DFT results

triclinic copper arsenide (Cu$_{13}$As$_{2}$) [P$\bar{1}$] | r2SCAN | density of states at the Fermi energy: 0.28 per eV per atom
monoclinic intermetallic CsRbCdSn [P2$_{1}$/m] | r2SCAN | atomic volume: 44.3 Å³ per atom
C36 TiCr2 [P63/mmc] | r2SCAN | shortest Cr–Cr bond length: 2.37 angstrom | first-neighbor distance r(Ti–Cr): 2.79 angstrom
triclinic lithium plutonium oxide (LiPu$_{4}$O$_{12}$) [P$\bar{1}$] | r²SCAN+U | ⟨q$_{Bader}$⟩(Li): 0.92 e | ⟨q$_{Bader}$⟩(Pu): 2.69 e | ⟨q$_{Bader}$⟩(O): -0.97 e
monoclinic calcium cobalt iridium oxide (Ca$_{2}$CoIrO$_{6}$) [P2$_{1}$/c] | r²SCAN+U | formation enthalpy: -2.04 eV per atom
monoclinic holmium oxide (Ho$_{2}$O$_{3}$) [C2/m] | r2SCAN | first-neighbor distance r(Ho–O): 2.17 angstrom
orthorhombic rhodium platinum antimonide (RhPt$_{14}$Sb) [Cmmm] | r2SCAN | electronic density of states N(E$_{F}$) with SO coupling: 1.03 per eV per atom
tetragonal intermetallic WCrIr$_{2}$ [I4/mmm] | r2SCAN | Im ε$_{inter}$ at ħω = 3 eV: 31 | Im ε$_{inter}$ at ħω = 5 eV: 13
tetragonal lanthanum rhodium gallium boride (La$_{2}$Rh$_{5}$GaB$_{2}$) [P4/mbm] | r2SCAN | La-5d N(E$_{F}$) per eV per La atom: 0.18 | La-4f N(E$_{F}$) per eV per La atom: 0.025 | Rh-4d N(E$_{F}$) per eV per Rh atom: 0.39 | Ga-4s N(E$_{F}$) per eV per Ga atom: 0.043 | Ga-4p N(E$_{F}$) per eV per Ga atom: 0.36 | B-2p N(E$_{F}$) per eV per B atom: 0.18
rhombohedral intermetallic Mg$_{4}$Rh$_{3}$Au [R$\bar{3}$m] | r2SCAN (remark: metallic, and in good metals electrons carry most of the heat) | bulk modulus divided by modulus of rigidity: 1.99 | longitudinal speed of sound: 4.97 km s⁻¹ | v$_{t}$: 2.73 km s⁻¹ | Debye-averaged speed of sound: 3.04 km s⁻¹ | characteristic Debye temperature Θ: 366 K | κ$_{ph}$,min: 0.95 W m⁻¹ K⁻¹
hexagonal Mn(OH)Br [P6$_{3}$mc] | r²SCAN+U+rVV10 | ⟨q$_{Bader}$⟩(Mn): 1.48 e | ⟨q$_{Bader}$⟩(O): -1.35 e | ⟨q$_{Bader}$⟩(H): 0.58 e | ⟨q$_{Bader}$⟩(Br): -0.72 e
La2ScHfPt2 [Ibam] | r2SCAN | resistivity × MFP, worst axis: 17.4 ×10⁻¹⁶ Ω m²
orthorhombic barium strontium zinc sulfide (BaSrZnS$_{3}$) [Pnma] | r²SCAN+rVV10 | n(Ba 5p) per atom summed over filled states: 6.0 | centre of gravity of the occupied Ba 5p states with respect to the top of the valence band: -11.96 eV | n(Zn 3d) per atom summed over filled states: 10 | centre of gravity of the occupied Zn 3d states with respect to the top of the valence band: -6.04 eV | n(S 3p) per atom summed over filled states: 5.4 | centre of gravity of the occupied S 3p states with respect to the top of the valence band: -1.58 eV
monoclinic neptunium plutonium oxide (NpPuO$_{5}$) [C2/c] | r²SCAN+U | calculated direct gap E$_{g}$^dir: 1.16 eV | calculated band gap including spin-orbit coupling: 1.18 eV
monoclinic rubidium cerium yttrium telluride (Rb$_{3}$CeY$_{2}$Te$_{6}$) [C2/m] | r²SCAN+rVV10 | splitting between the top valence band and the next same-spin band: 0.72 eV | magnitude of the VBM offset between spin channels: 0.68 eV
monoclinic intermetallic Ca$_{2}$AgZn$_{3}$ [Cm] | r2SCAN | C$_{44}$: 20.8 GPa | C$_{55}$: 21.9 GPa | C$_{66}$: 22.5 GPa | C$_{15}$: -2.0 GPa | C$_{25}$: 9.8 GPa | C$_{35}$: -2.2 GPa